{"compound": "monoclinic GaInO4Zn", "space_group": "P2/m, #10", "system": "Zn-site vacancy, Ga and Zn ordered in rows, charge -1, spin 1/2, about Cs symmetry, nucleus: In with 6 O at 2.13 to 2.21 Å, 2.2 Å from the atom with the most spin", "method": "HSE06", "remark": "this charge is never the stable one; the isotropic part lacks core polarization", "principal ¹¹⁵In hyperfine value (smallest in size) [MHz]": -137, "principal ¹¹⁵In hyperfine value (middle in size) [MHz]": -138, "principal ¹¹⁵In hyperfine value (largest in size) [MHz]": -139}
{"compound": "bixbyite In2O3", "space_group": "Ia-3, #206", "system": "F substitutional on O complexed with a Mg substitutional on In, charge +1, spin 1/2, on the In site with 6 O at a mean 2.18 Å, about C1 symmetry, nucleus: In with 5 O at 2.08 to 2.19 Å, 2.57 Å from the atom with the most spin", "method": "HSE06", "remark": "the isotropic part lacks core polarization", "principal ¹¹⁵In hyperfine value (smallest in size) [MHz]": -223, "principal ¹¹⁵In hyperfine value (middle in size) [MHz]": -226, "principal ¹¹⁵In hyperfine value (largest in size) [MHz]": -227}